Compound, Case, Method, Remark, Ground-state QTAIM charge of C [e], Bader charge of C with the core hole (hole charge included) [e], "Number of electrons gained by the adsorbate on core-hole formation from Bader analysis, which overestimates the charge transfer"
amorphous SiO2 surface at a coverage of 4.1 OH per nm², "C atom (in C4H10OSi; bonded to 3 H and O) of the adsorbed product of the step O-H* + O-Si(nPr)(OMe)2* → (O)2Si(nPr)(OMe)* + MeOH (earlier: Si(nPr)(OMe)3 binds at O-H and loses OMe as MeOH), 0.69 nm⁻² coverage", r2SCAN on r2SCAN+rVV10 geometries, "one small patch, and a learned potential made the glass; the surface is metastable, as it has a lower form; the product may have lower forms", 0.47, -0.59, 0.09